## tetragonal Tl<sub>5</sub>Cd<sub>8</sub>Te<sub>5</sub>F<sub>11</sub> (space group P-4m2, tetragonal), carriers: holes
HSE06 with spin-orbit coupling where it matters, averaged at 300 K, over all directions results
avg. m<sub>h</sub>* at the HSE06 level: 1.04 m₀

## cubic C(100) grown on tetragonal PbTiO<sub>3</sub>(100)
r2SCAN+rVV10 results
minimum interfacial distance: 1.43 Å

## cubic CdF<sub>2</sub>(110) covered by β′-NbRu(101)
r2SCAN+rVV10 with HSE06 band edges results
remark: this method failed a lab check: a barrier's change between two metals on one substrate
n-SBH: 0.117 eV
p-SBH: 5.11 eV

## P63/mmc Co(10-10) on Pnma Mg2SiO4(100)
r2SCAN+rVV10 results
minimum interfacial distance: 2.02 Å
interface dipole potential: 2.08 eV

## anti-ThCr2Si2-type La<sub>2</sub>BiO<sub>2</sub>(101) grown on hexagonal CdS(0001)B, coincidence cell 2
r2SCAN+rVV10 results
minimum interfacial distance: 2.37 Å
interface dipole potential: -0.724 eV

## TiAl(101) in contact with Al<sub>2</sub>O<sub>3</sub>(01−12) (corundum type)
r2SCAN+rVV10 results
remark: this method failed a lab check: a work of adhesion's change between two substrates
work of separation: 1.66 J m-2
work of adhesion (capped at twice the metal surface energy): 1.66 J m-2
Young contact angle θ<sub>Y</sub>: 101 deg

## Fd-3m LaNi2(111) on F-43m AlSb(111)A, fit 3
r2SCAN+rVV10 results
remark: this method failed a lab check: work of separation
work of separation: 2.10 J m-2

## Mg4As2O9 (space group P-3c1)
DFT (r2SCAN) results
theoretical minimum direct band gap: 4.29 eV

## tetragonal SnO<sub>2</sub>(101) deposited on trigonal MgI<sub>2</sub>(0001)
r2SCAN+rVV10 with HSE06 band edges results
VBO (film relative to the substrate): -1.49 eV
CBO (film relative to the substrate): -2.77 eV

## cubic NaBr(100) deposited on rhombohedral Tl<sub>2</sub>O(0001)
r2SCAN+rVV10 with HSE06 band edges results
VBO (film relative to the substrate): -1.82 eV
CBO (film relative to the substrate): 2.55 eV

## In<sub>0.125</sub>Ga<sub>0.875</sub>As<sub>0.25</sub>Sb<sub>0.75</sub>/In<sub>0.25</sub>Al<sub>0.75</sub>As<sub>0.1875</sub>Sb<sub>0.8125</sub> interface, strained to InAs (001)
HSE06 + spin-orbit coupling results
CBO (second layer relative to the first layer): 0.753 eV
VBO (first layer relative to the second layer): 0.283 eV
theoretical energy gap of the first layer: 0.344 eV
theoretical energy gap of the second layer: 1.38 eV

## cubic ZnS(110) grown on orthorhombic Ge<sub>2</sub>ON<sub>2</sub>(110), coincidence cell 2
r2SCAN+rVV10 results
work of separation: 0.768 J m-2
minimum interfacial distance: 1.94 Å
interface dipole potential: -0.763 eV

## Fm-3m CaF2(111) on R-3m CdCl2(0001)
r2SCAN+rVV10 with HSE06 band edges results
VBO (film relative to the substrate): -0.669 eV
CBO (film relative to the substrate): 3.96 eV

## Fm-3m KF(100) on Pna21 CdP2(100)
r2SCAN+rVV10 with HSE06 band edges results
VBO (film relative to the substrate): -4.28 eV
CBO (film relative to the substrate): 2.00 eV

## cubic NaCl(100) grown on orthorhombic Bi<sub>2</sub>SiO<sub>5</sub>(100)
r2SCAN+rVV10 results
minimum interfacial distance: 2.29 Å
interface dipole potential: -1.13 eV

## tetragonal BaSrTi<sub>2</sub>O<sub>6</sub>(110) [perovskite (100)] grown on tetragonal BaTe<sub>3</sub>(001)
r2SCAN+rVV10 results
work of separation: 0.373 J m-2
minimum interfacial distance: 2.72 Å
interface dipole potential: -1.55 eV

## monoclinic InVO4 (space group C2/m)
DFT (r2SCAN) results
work of adhesion W<sub>ad</sub> on Au(111) (r2SCAN): 0.31 J m-2
specific interfacial energy in contact with gold (111) using the r2SCAN functional: 1.01 J m-2
W<sub>ad</sub>/W<sub>coh</sub> with Au(111) (r2SCAN): 0.18

## Fm-3m HfC(100) on Fm-3m HfN(100)
r2SCAN+rVV10 results
work of separation: 4.49 J m-2
minimum interfacial distance: 2.22 Å
Φ(film) − Φ(substrate): 1.89 eV

## Fm-3m PbS(100) on Pbam PbZrO3(001)
r2SCAN+rVV10 results
work of separation: 1.27 J m-2
minimum interfacial distance: 2.62 Å
interface dipole potential: 0.287 eV

## Im-3m Mo(110) on I-42m Cu2ZnGeSe4(001)
r2SCAN+rVV10 results
minimum interfacial distance: 2.53 Å
interface dipole potential: -0.0724 eV

## monoclinic TaNb<sub>6</sub>W<sub>3</sub>(10-1) slab (space group P2<sub>1</sub>/m, monoclinic)
DFT (r2SCAN) results
specific surface energy: 2.71 J m-2

## fcc Al(100) grown on tetragonal SnF<sub>4</sub>(001)
r2SCAN+rVV10 results
minimum interfacial distance: 1.88 Å
interface dipole potential: -2.48 eV

## tetragonal Ni<sub>2</sub>BeZn (space group P4/mmm, tetragonal)
DFT (r2SCAN) results
crystal density: 7.87 g/cc
decomposition energy ΔE<sub>d</sub> (compound minus competing phases): 12 meV/atom
cohesion energy: 3.99 eV atom⁻¹
Fermi-level density of states: 0.26 per eV per atom

## Cu2Mg3S4 (space group R-3m)
DFT (r2SCAN) results
B<sub>0</sub>: 86 GPa

## monoclinic BiVO<sub>4</sub>(11-1) deposited on hexagonal GaN(10-10)
r2SCAN+rVV10 with HSE06 band edges results
VBO (film relative to the substrate): -0.523 eV
CBO (film relative to the substrate): -0.584 eV

## β-PbF<sub>2</sub>(111) covered by hexagonal Co(0001)
r2SCAN+rVV10 with HSE06 band edges results
remark: this method failed a lab check: a barrier's change between two metals on one substrate
n-SBH: 2.04 eV
p-SBH: 3.38 eV

## 1L-PbI<sub>2</sub> supported on Pd(111)
r2SCAN+rVV10 with HSE06 band edges results
remark: the sheet didn't stay whole; this method failed a lab check: a barrier's change between two contacts, against spectra
p-SBH: 1.80 eV

## tetragonal CaErIr<sub>2</sub>(201) slab (space group P4/mmm, tetragonal)
DFT (r2SCAN) results
specific surface energy: 1.59 J m-2

## hexagonal NbN(10-10) grown on cubic ZnSe(110)
r2SCAN+rVV10 results
remark: this method failed a lab check: work of separation
work of separation: 0.353 J m-2

## cubic AgCl(110) deposited on double perovskite Ca<sub>3</sub>WO<sub>6</sub>(001)
r2SCAN+rVV10 with HSE06 band edges results
VBO (film relative to the substrate): 1.24 eV
CBO (film relative to the substrate): -1.02 eV

## Ta8CoSi3 (space group P422)
DFT (PBEsol) results
B<sub>0</sub>: 229 GPa

## tetragonal ordered W<sub>0.25</sub>Mo<sub>0.75</sub>Si<sub>2</sub> (space group P4/mmm, tetragonal)
DFT (r2SCAN) results
crystal density: 7.21 g/cc
decomposition energy ΔE<sub>d</sub> (compound minus competing phases): 0 meV/atom
cohesion energy: 5.62 eV atom⁻¹
Fermi-level density of states: 0.07 per eV per atom